Calculated properties

gas-phase dissociative electron attachment e⁻ + RuMeCl2 → RuMeCl + Cl⁻ | B2GP-PLYP-D3(BJ)//ωB97X-D3(BJ) (remark: not checked against measurements; a ground state's spin is unsure) | thermodynamic threshold energy at 0 K 0.13 eV
gas-phase dissociative ionization e⁻ + AlMe2(PH3) → AlMe(PH3) + CH3⁺ + 2 e⁻ | B2GP-PLYP-D3(BJ)//ωB97X-D3(BJ) (remark: not checked against measurements) | thermodynamic threshold energy at 0 K 11.90 eV
gas-phase YCl3⁺ production via e⁻ + YCl3(OH2) → YCl3⁺ + H2O + 2e⁻ | B2GP-PLYP-D3(BJ)//ωB97X-D3(BJ) (remark: not checked against measurements) | thermodynamic threshold energy at 0 K 11.81 eV
SiBr2⁺ formation from gas-phase SiClBr2 (e⁻ + SiClBr2 → SiBr2⁺ + Cl + 2e⁻) | CCSD(T)//ωB97X-D3(BJ) (remark: not checked against measurements) | thermodynamic threshold energy at 0 K 12.06 eV
gas-phase dissociative ionization e⁻ + Ta(vinyl)Cl4 → Ta(vinyl)Cl3 + Cl⁺ + 2 e⁻ | PBE0-D3(BJ)//ωB97X-D3(BJ) (remark: not checked against measurements) | thermodynamic threshold energy at 0 K 16.70 eV
electron-induced heterolytic cleavage BOCl → BCl⁺ + O⁻ in the gas phase | ωB97M-V//ωB97X-D3(BJ) (remark: not checked against measurements) | thermodynamic threshold energy at 0 K 16.65 eV
gas-phase electron-impact dissociative ionization SnH2F2 + e⁻ → F⁺ + SnH2F + 2e⁻ | PBE0-D3(BJ)//ωB97X-D3(BJ) (remark: not checked against measurements) | thermodynamic threshold energy at 0 K 22.32 eV
gas-phase ion-pair formation e⁻ + AsCl2(OEt) → AsCl(OEt)⁺ + Cl⁻ + e⁻ | PBE0-D3(BJ)//ωB97X-D3(BJ) (remark: not checked against measurements) | thermodynamic threshold energy at 0 K 7.53 eV
gas-phase electron-impact dissociative ionization XeF3 + e⁻ → F⁺ + XeF2 + 2e⁻ | r2SCAN-D4//ωB97X-D3(BJ) (remark: not checked against measurements) | thermodynamic threshold energy at 0 K 18.03 eV
the gas-phase dissociative electron attachment e⁻ + InH(OH) → In(OH)⁻ + H | CCSD(T)//ωB97X-D3(BJ) (remark: not checked against measurements) | thermodynamic threshold energy at 0 K 0.74 eV
the gas-phase dissociative electron attachment e⁻ + InBrI → InBr⁻ + I | r2SCAN-D4//ωB97X-D3(BJ) (remark: not checked against measurements) | thermodynamic threshold energy at 0 K 0.44 eV
the gas-phase dissociative ionization e⁻ + RhCl2Br → RhClBr + Cl⁺ + 2 e⁻ | CCSD(T)//ωB97X-D3(BJ) (remark: not checked against measurements; a ground state's spin is unsure) | thermodynamic threshold energy at 0 K 15.09 eV
dissociative electron ionisation of isolated CF3SH (products: CF3, SH⁺, 2 e⁻), parent molecule: trifluoromethanethiol | PBE0-D3(BJ)//ωB97X-D3(BJ) (remark: not checked against measurements) | thermodynamic threshold energy at 0 K 13.52 eV
the gas-phase dissociative ionization e⁻ + SiH2(py) → SiH2⁺ + pyridine + 2 e⁻, py: pyridine | B2GP-PLYP-D3(BJ)//ωB97X-D3(BJ) (remark: not checked against measurements) | thermodynamic threshold energy at 0 K 10.22 eV
the gas-phase dissociative ionization e⁻ + SnH2Cl → SnHCl⁺ (rearranged) + H + 2 e⁻ | PBE0-D3(BJ)//ωB97X-D3(BJ) (remark: not checked against measurements) | thermodynamic threshold energy at 0 K 10.07 eV
electron-attachment-induced cleavage of vapor-phase TaCl4(OAc) into neutral TaCl3(OAc) and the atomic chlorine anion | B2GP-PLYP-D3(BJ)//ωB97X-D3(BJ) (remark: not checked against measurements) | thermodynamic threshold energy at 0 K 0.49 eV
the gas-phase dissociative ionization e⁻ + SeO2Br → SeOBr⁺ + O + 2 e⁻ | B2GP-PLYP-D3(BJ)//ωB97X-D3(BJ) (remark: not checked against measurements) | thermodynamic threshold energy at 0 K 11.66 eV
electron-induced heterolytic cleavage RuHF → RuH⁺ + F⁻ in the gas phase | ωB97M-V//ωB97X-D3(BJ) (remark: not checked against measurements; a ground state's spin is unsure) | thermodynamic threshold energy at 0 K 9.26 eV
electron-induced heterolytic cleavage ZrCl2I → ZrCl2⁺ + I⁻ in the gas phase | ωB97M-V//ωB97X-D3(BJ) (remark: not checked against measurements) | thermodynamic threshold energy at 0 K 7.96 eV
gas-phase SnF3⁺ production via e⁻ + SnF3(NH2) → SnF3⁺ + NH2 + 2e⁻ | r2SCAN-D4//ωB97X-D3(BJ) (remark: not checked against measurements) | thermodynamic threshold energy at 0 K 13.06 eV
electron-attachment-induced cleavage of vapor-phase WO2H into neutral WO2 and the atomic hydrogen anion | PBE0-D3(BJ)//ωB97X-D3(BJ) (remark: not checked against measurements) | thermodynamic threshold energy at 0 K 2.69 eV
gas-phase dissociative ionization e⁻ + Sb(OMe)2 → Sb(OMe) + OCH3⁺ (rearranged) + 2 e⁻ | ωB97M-V//ωB97X-D3(BJ) (remark: not checked against measurements) | thermodynamic threshold energy at 0 K 10.00 eV
gas-phase dissociative ionization e⁻ + NEtMe → MeN=CH2 + CH3⁺ + 2 e⁻, parent molecule: ethylmethylaminyl radical | ωB97M-V//ωB97X-D3(BJ) (remark: not checked against measurements) | thermodynamic threshold energy at 0 K 10.78 eV
the gas-phase dissociative ionization e⁻ + SbOF2 → SbF2 + O⁺ + 2 e⁻ | ωB97M-V//ωB97X-D3(BJ) (remark: not checked against measurements) | thermodynamic threshold energy at 0 K 16.95 eV